Simulation summary

Calculations on a supported Co_3 cluster on bare m-ZrO<sub>2</sub>(-111) (most stable configuration found, no reaction with the surface) with rev-vdW-DF2 (remark: the same calculation in r2SCAN+rVV10 missed its lab check) yield an excess energy per atom relative to the bulk metal of 2.08 eV and a per-atom atomization energy of the supported cluster, to free atoms and the bare surface of 3.09 eV.